DFT results

Compound  Symmetry  Method  Unit-cell parameter a [angstrom]  Lattice constant b [angstrom]  Lattice constant c [angstrom]
ordered GaP0.4As0.2Sb0.4  C2, no. 5  r²SCAN  5.764  28.87  4.074